DFT results

Compound  Space group  Case  Method  Remark  Result
MoSi₂P₄  P6₃/mmc  -  r2SCAN  -  density 3.42 g/cm³; signed distance to the hull of all other phases (positive above) -14 meV per atom; cohesive energy 4.43 eV/atom
CuB3As2S2  Pmn21  -  r2SCAN  -  calculated Eg 0.1 eV
Li3Mn2(PO4)3  Pna21  -  r²SCAN+U  the magnetic order is undecided  maximum magnetic moment on an individual atom 3.36 μ_B; magnetisation μ0M 0.00 T; energetic preference for ferromagnetism over the lowest-lying alternative ordering -1 meV per magnetic atom
Lu2MgHfO6  P21/c  -  r²SCANh  -  calculated Eg 6.6 eV
FeIClF  P4₂mc  -  r²SCAN+rVV10  -  volume 23 Å3/atom
Ba₂TiSi₂O₈  P4bm  gap: G0W0, wavelength: 589, thickness: 500  r²SCAN with independent particles and G0W0's gap, where absorption reaches 1 per μm  by direct transitions alone, 0.07 eV above the indirect gap  threshold energy hν for an absorption coefficient of 1 per micron 7.13 eV
KAlS2  I-42d  -  HSEsol  -  magnetic moment per atom 0.0 μ_B/atom
K₂CuAlP₂  P4₂/m  temperature: 300, doping: 20  a constant relaxation time in r²SCAN  -  CRTA Seebeck coefficient α at an n-type carrier density of 10²⁰ cm⁻³ and 300 K -139 uV/K; Seebeck coefficient at 300 K and a hole concentration of 10²⁰ cm⁻³ in the constant relaxation time approximation 191 uV/K
EuIrGe  Pnma  -  r2SCAN  -  maximum magnetic moment on an individual atom 6.68 μ_B; magnetisation μ0M 0.00 T; unsigned degree of spin polarisation at EF 0.0 %; energetic preference for ferromagnetism over the lowest-lying alternative ordering -3 meV per magnetic atom
RbNa₂ScF₆  P2₁  -  HSE06  -  calculated minimum direct band gap 9.03 eV
CuGeI3  P3m1  -  r²SCAN+D4  -  E_exfol 13.3 meV/Å²
ZnMo3Se4  P1  -  r2SCAN  -  G-modulus 35 GPa; tensile modulus 91 GPa
BaSrMo₂O₆  P4/mmm  -  r2SCAN  -  E_form -2.6 eV/atom
NaMoOF₂  Imma  -  HSE06  -  calculated minimum direct band gap 2.94 eV
NaNbF6  R-3  -  r2SCAN  -  density 2.87 g/cm³; signed distance to the hull of all other phases (positive above) -61 meV per atom; cohesive energy 4.96 eV/atom
Co₃(BO₃)₂ (cobalt orthoborate)  Pnnm  -  r²SCAN+U  -  current spin polarization along the optimal direction 0.0 %; largest altermagnetic band splitting 0.00 eV; average altermagnetic spin splitting 0.000 eV